Computed values

Within r2SCAN with HSE06 band edges, the O self-interstitial in monoclinic V2Te2O9 (space group P2_1/c) (remark: further charges may be stable) is found to have an unpaired electron count at charge +4 of 0.00, an unpaired electron count at charge +2 of 2, an unpaired electron count at charge 0 of 0.00 and an unpaired electron count at charge -2 of 0.00. An O vacancy defect in tetragonal DyNbO4 was studied in r2SCAN with HSE06 band edges (remark: further charges may be stable), where its unpaired electron count at charge +2 equals 0.00, its unpaired electron count at charge +1 equals 1 and its unpaired electron count at charge 0 equals 0.00. Within r2SCAN+rVV10 with HSE06 band edges, Ba on Cs's site in Cs2Ac2ZrSe6 (space group C2/m) (remark: further charges may be stable) is found to have an unpaired electron count at charge +1 of 0.00 and an unpaired electron count at charge 0 of 1. Interstitial O in ferroelectric LiTaO3 (space group R3c) was studied in r2SCAN with HSE06 band edges, where its unpaired electron count at charge +4 equals 0.00, its unpaired electron count at charge +3 equals 1, its unpaired electron count at charge +2 equals 0.00, its unpaired electron count at charge +1 equals 1, its unpaired electron count at charge 0 equals 0.00 and its unpaired electron count at charge -2 equals 0.00. A Sc-on-Ca antisite defect in orthorhombic CaSc2S4 (space group Pnma) was studied in r2SCAN with HSE06 band edges, where its unpaired electron count at charge +1 equals 0.00 and its unpaired electron count at charge 0 equals 1. A N-on-O substitution in pyrite-type SnO2 was studied in r2SCAN with HSE06 band edges (remark: further charges may be stable), where its unpaired electron count at charge +3 equals 0.00, its unpaired electron count at charge +1 equals 0.00 and its unpaired electron count at charge 0 equals 1. A Si-on-Se antisite defect in tetragonal Ga2SiSe (space group I-42d) was studied in r2SCAN with HSE06 band edges, where its unpaired electron count at charge -1 equals 1 and its unpaired electron count at charge -2 equals 0.00. Within r2SCAN+rVV10 with HSE06 band edges, the Th self-interstitial in tetragonal ThNBr (space group P4/nmm) is found to have an unpaired electron count at charge +4 of 0.00, an unpaired electron count at charge +3 of 1, an unpaired electron count at charge +1 of 3, an unpaired electron count at charge 0 of 2, an unpaired electron count at charge -1 of 1 and an unpaired electron count at charge -2 of 0.00. A F-on-O substitution in rhombohedral Sr2CuO2Br (space group R-3m) was studied in r2SCAN with HSE06 band edges, where its unpaired electron count at charge +1 equals 0.00, its unpaired electron count at charge 0 equals 1 and its unpaired electron count at charge -1 equals 0.00. A F vacancy defect in rhombohedral SrNiF6 (space group R-3m) was studied in r2SCAN with HSE06 band edges, where its unpaired electron count at charge +1 equals 0.00 and its unpaired electron count at charge 0 equals 1. Within r2SCAN+rVV10 with HSE06 band edges, Al on Te's site in beta-TeO2 (space group Pbca) (remark: further charges may be stable) is found to have an unpaired electron count at charge 0 of 1 and an unpaired electron count at charge -1 of 0.00. P on Se's site in FeSe2 (space group Pa-3) was studied in r2SCAN with HSE06 band edges, where its unpaired electron count at charge 0 equals 1 and its unpaired electron count at charge -1 equals 0.00. Within r2SCAN with HSE06 band edges, interstitial N in B-Ta2O5 (space group C2/c) is found to have an unpaired electron count at charge +3 of 0.00, an unpaired electron count at charge +1 of 0.00, an unpaired electron count at charge 0 of 1, an unpaired electron count at charge -1 of 0.00 and an unpaired electron count at charge -3 of 0.00. A B-on-C substitution in hexagonal Al4SiC4 (Wyckoff site 2b, x = 1/3, y = 2/3, z = 0.21) was studied in r2SCAN with HSE06 band edges (remark: further charges may be stable), where its unpaired electron count at charge 0 equals 1 and its unpaired electron count at charge -1 equals 0.00. An Al-on-Si antisite defect in cubic Ca3Al2Si3O12 (space group Ia-3d) was studied in r2SCAN with HSE06 band edges (remark: further charges may be stable), where its unpaired electron count at charge 0 equals 1 and its unpaired electron count at charge -1 equals 0.00. Al on Zr's site in ZrP2O7 (space group Pnnm) was studied in r2SCAN with HSE06 band edges (remark: further charges may be stable; The perfect crystal gains by a distortion that a defect or a carrier set off in another calculation, so it is probably unstable at 0 K, and these numbers are for the undistorted form), where its unpaired electron count at charge 0 equals 1 and its unpaired electron count at charge -1 equals 0.00.